DFT results

* tetragonal V2Si [I4/mcm, No. 140], lattice parameters set to Mo2Si values: DFT-HSE06 density of states within about 0.2 eV of the Fermi level 0.613 states/eV per atom
* rhombohedral Zr3TaC2N2 [R-3m, No. 166], ε_biax = +1.5% in the (0001) plane: r²SCAN+D3(BJ)-ATM density of states within about 0.2 eV of the Fermi level 0.296 states/eV per atom, energy relative to the unstrained cell 8.694 meV/atom, mean in-plane stress, positive in tension 7.689 GPa
* tetragonal In2GaAlAs4 [P-4m2, No. 115]: DFT-PBEsol calculated band gap 0.23 eV
* tetragonal BaCdIn3 [I-4m2, No. 119], -2% [100] uniaxial strain: PET-MAD-S 1.6 (machine-learned potential) (remark: without LO-TO splitting) highest zone-center phonon 159 cm-1
* monoclinic Sr9PN5 [Cm, No. 8]: DFT-r2SCAN formation energy -0.71 eV/atom
* tetragonal RuZn2 [P4/mmm, No. 123]: DFT-PBEsol (remark: without LO-TO splitting) highest zone-center phonon 282 cm-1
* 8H-SiC [P63mc], +1.5% uniaxial strain along [1-100]: GFN1-xTB (tight binding) calculated band gap 2.11 eV [measured: unstrained SiC (8H, P63mc): band gap 2.86 eV (indirect, exciton gap)]
* monoclinic ScSeF [C2/m, No. 12], lattice parameters set to InSeF values: r²SCAN+D3(BJ) (remark: doubtful) mean distance from the Sc site to its first shell of neighbours 2.068 Å